Computed values

We ran DFT-PBEsol on SrCsCO3F (#187) (remark: doubtful) and found that its hole mass (harmonic mean over directions) is 1.953 m_e.
We ran r²SCAN+D3(BJ) on SnHf2S2Se4 (#156) (+1% uniaxial strain along [11-20]) and found that its lowest optical phonon at the zone centre (negative if imaginary) is 17.19 cm⁻¹.
We ran DFT-HSE06 on ordered Al0.25Ga0.75Sb0.25As0.75 (#6) and found that its calculated smallest direct gap is 0.890 eV and its hole mass (harmonic mean over directions) is 0.165 m_e.
We ran DFT-PBEsol on Y4AsP2Se (#10) (+1.5% biaxial strain in the (001) plane, other dimensions held) (remark: without LO-TO splitting) and found that its highest zone-center phonon frequency is 294 cm-1.
We ran DFT-HSE06 on Ba2Ag2AsP (P-6m2) and found that its calculated band gap is 0.79 eV.
We ran DFT-PBEsol on Ta2SrO6 (#162) and found that its shear modulus (Hill average) is 45.50 GPa, its Young's modulus (Hill average) is 118.9 GPa, its elastic constant C11 is 243.3 GPa, its elastic constant C12 is 126.8 GPa and its elastic constant C13 is 55.46 GPa.
When Ti3C (#167) (on the lattice of Ti3O) is calculated with DFT-r2SCAN, the lowest optical phonon at the zone centre (negative if imaginary) is -79.16 cm⁻¹.
When AuLaO2 (#166) (at 12 GPa) is calculated with DFT-r2SCAN, the static dielectric constant is 11.1.